First-principles data

Calculations on IrCo₈ [I4/mmm] with vdW-DF-cx yield an average DOS within approximately ±0.2 eV of the Fermi level of 1.353 states/eV per atom, a spin polarization near the Fermi level of -39.71 % and a highest spin magnetic moment among all atomic sites of 1.567 μB.
Calculations on Zr₃O [R3̄c] (+3% (112̄0) biaxial strain, out-of-plane dimension fixed) with r2SCAN yield an average DOS within approximately ±0.2 eV of the Fermi level of 0.408 states/eV per atom, a strain energy E_s of 29.54 meV atom⁻¹ and an average in-plane stress (tensile positive) of 8.160 GPa.
Calculations on CoAg4Cu5 [P3m1] with r2SCAN yield an average DOS within approximately ±0.2 eV of the Fermi level of 0.375 states/eV per atom, a spin polarization near the Fermi level of -24.10 % and a highest spin magnetic moment among all atomic sites of 2.022 μB.
Calculations on L12 YTl₃ with r2SCAN+rVV10 (remark: doubtful) yield an average DOS within approximately ±0.2 eV of the Fermi level of 0.462 states/eV per atom.
With r2SCAN+SOC, we obtain for tetramanganese nitride (Mn₄N) [Pm3̄m] an average DOS within approximately ±0.2 eV of the Fermi level of 0.822 states/eV per atom, a highest spin magnetic moment among all atomic sites of 3.435 μB and a maximum absolute m_orb over all atomic sites of 0.004 μB. In experiments on it, the ordered moment is 0.9 μB (for Mn, face-centre Mn site, antiparallel to corner Mn).
Calculations on WIr5Al4 [P4/mmm] with r2SCAN yield an average DOS within approximately ±0.2 eV of the Fermi level of 0.210 states/eV per atom.
Calculations on Gd3Pt2AuIn3 [P-62m] (on the lattice of La3Pt2AuIn3) with LDA yield an average DOS within approximately ±0.2 eV of the Fermi level of 0.772 states/eV per atom, a spin polarization near the Fermi level of -14.91 % and a highest spin magnetic moment among all atomic sites of 6.912 μB.
With optB88-vdW, we obtain for TaNb₄MoC₃ [Cm] an average DOS within approximately ±0.2 eV of the Fermi level of 0.404 states/eV per atom.
With GAM, we obtain for Sr₂IrCd₂ [C2/m] an average DOS within approximately ±0.2 eV of the Fermi level of 0.522 states/eV per atom.
With HSE06, we obtain for Co₃FePdNi₃ [P4mm] an average DOS within approximately ±0.2 eV of the Fermi level of 0.405 states/eV per atom, a spin polarization near the Fermi level of -48.29 % and a highest spin magnetic moment among all atomic sites of 3.355 μB.
With r2SCAN+D3(BJ), we obtain for Ti₂H₃Br₃ [Amm2] an average DOS within approximately ±0.2 eV of the Fermi level of 0.276 states/eV per atom, a spin polarization near the Fermi level of 48.85 % and a highest spin magnetic moment among all atomic sites of 0.217 μB.
With rev-vdW-DF2, we obtain for Ta₂MoS₄Se₂ [P6̄m2] an average DOS within approximately ±0.2 eV of the Fermi level of 0.606 states/eV per atom.
With r2SCAN, we obtain for Hf4Nb4Mo [I4/mmm] an average DOS within approximately ±0.2 eV of the Fermi level of 1.395 states/eV per atom.
Calculations on V₃Nb [Cmcm] with r2SCAN yield an average DOS within approximately ±0.2 eV of the Fermi level of 1.552 states/eV per atom.
Calculations on HfCo8 [I4/mmm] with PBEsol yield an average DOS within approximately ±0.2 eV of the Fermi level of 1.052 states/eV per atom, a spin polarization near the Fermi level of -61.82 % and a highest spin magnetic moment among all atomic sites of 1.458 μB.
Calculations on Ti3Mo5 [Im-3m] (on the lattice of V3Mo5) with LDA (VWN) yield an average DOS within approximately ±0.2 eV of the Fermi level of 1.181 states/eV per atom.
Calculations on PdNiIn₄ [P4/mmm] (lattice parameters set to PdAuIn₄ values) with WC yield an average DOS within approximately ±0.2 eV of the Fermi level of 0.481 states/eV per atom.
With r2SCAN, we obtain for ScMn₂B₆ [Immm] (lattice parameters set to YMn₂B₆ values) an average DOS within approximately ±0.2 eV of the Fermi level of 0.331 states/eV per atom, a spin polarization near the Fermi level of -17.04 % and a highest spin magnetic moment among all atomic sites of 1.972 μB.
Calculations on AuCu₃ [Pmm2] with OFR2 yield an average DOS within approximately ±0.2 eV of the Fermi level of 0.296 states/eV per atom and a Fermi-surface average of v_F of 9.310 10⁵ m/s.
Calculations on In₃N₂As [I4̄m2] with PBEsol yield an average DOS within approximately ±0.2 eV of the Fermi level of 0.180 states/eV per atom, a G_Hill of 26.99 GPa, an isotropic Young's modulus in the Voigt–Reuss–Hill (VRH) scheme of 74.11 GPa, an elastic stiffness constant C11 of 134.6 GPa, an elastic stiffness constant C12 of 79.12 GPa and an elastic stiffness constant C13 of 85.90 GPa.
Calculations on Nb₂Cr₄Mo₃ [P3̄m1] with AM05 yield an average DOS within approximately ±0.2 eV of the Fermi level of 0.550 states/eV per atom.
Calculations on In₅P₂Sb₃ [Immm] ([100]–[001] shear strain: +3.38%) with PBEsol yield an average DOS within approximately ±0.2 eV of the Fermi level of 0.509 states/eV per atom, a strain energy E_s of 3.166 meV atom⁻¹ and a shear stress τ of 1.194 GPa.
With PBEsol, we obtain for ZrTiVN3 [P3m1] an average DOS within approximately ±0.2 eV of the Fermi level of 0.509 states/eV per atom.
Calculations on HfTiNbSn [P4mm] with r2SCAN yield an average DOS within approximately ±0.2 eV of the Fermi level of 0.654 states/eV per atom, a Fermi-surface average of v_F of 3.951 10⁵ m/s, a G_Hill of 53.83 GPa, an isotropic Young's modulus in the Voigt–Reuss–Hill (VRH) scheme of 141.4 GPa, an elastic stiffness constant C11 of 170.7 GPa and an elastic stiffness constant C12 of 115.6 GPa.
With PBEsol, we obtain for InSbH₆ [Fm3̄m] an average DOS within approximately ±0.2 eV of the Fermi level of 0.119 states/eV per atom.
Calculations on Zr₆N [P3̄1m] (uniaxial [112̄0] strain of +1%, laterally clamped) with r2SCAN yield an average DOS within approximately ±0.2 eV of the Fermi level of 0.770 states/eV per atom, a strain energy E_s of 1.158 meV atom⁻¹ and an axial stress under uniaxial loading (tensile positive) of 1.877 GPa.
Calculations on Sr₂CuPd₃P₄ [P4̄m2] ((001) biaxial strain, ε = +1.5%) with LDA (remark: doubtful) yield an average DOS within approximately ±0.2 eV of the Fermi level of 0.389 states/eV per atom.
Calculations on Am4AsP3 [Pm-3m] with HSE06 yield an average DOS within approximately ±0.2 eV of the Fermi level of 0.842 states/eV per atom, a spin polarization near the Fermi level of 96.39 % and a highest spin magnetic moment among all atomic sites of 5.995 μB.
With vdW-DF2, we obtain for V₆Cu₃Ag [Amm2] ((100) biaxial strain, ε = +2%) an average DOS within approximately ±0.2 eV of the Fermi level of 0.866 states/eV per atom.
Calculations on FePt₆Pd [Pmm2] with HISS yield an average DOS within approximately ±0.2 eV of the Fermi level of 0.455 states/eV per atom, a spin polarization near the Fermi level of -51.40 % and a highest spin magnetic moment among all atomic sites of 3.530 μB.
Calculations on V₂NbGa₂ [P4/mbm] with v2-sregTM yield an average DOS within approximately ±0.2 eV of the Fermi level of 0.507 states/eV per atom.
Calculations on V₃IrN [Pm3̄m] with r2SCAN yield an average DOS within approximately ±0.2 eV of the Fermi level of 0.748 states/eV per atom, a G_Hill of 118.8 GPa, an isotropic Young's modulus in the Voigt–Reuss–Hill (VRH) scheme of 312.8 GPa, an elastic stiffness constant C11 of 485.1 GPa, an elastic stiffness constant C12 of 183.5 GPa and an elastic stiffness constant C44 of 101.2 GPa.